Simulation summary

Calculations on Sr on Ga's site in zinc-blende GaAs (F-43m) (charge -1, Sr relaxed off the site) with HSE06 (partly with r2SCAN force constants) + T-matrix (remark: not checked against measurements; the defect's scattering is probably a little low; a charged defect's resonance can depend on the cell's size; from a small supercell, whose images affect the defect strongly) yield a lowest resonant phonon-scattering frequency, sharp or broad, from the scattering phase shifts of 1.1 THz. With HSE06 (partly with r2SCAN force constants) + T-matrix, we obtain for Y on Hf's site in monoclinic HfO2 (P21/c) (charge -1) (remark: not checked against measurements; the defect's scattering is probably a little low; a charged defect's resonance can depend on the cell's size; the host's anharmonic force constants fit less well than usual) a lowest resonant phonon-scattering frequency, sharp or broad, from the scattering phase shifts of 8.0 THz.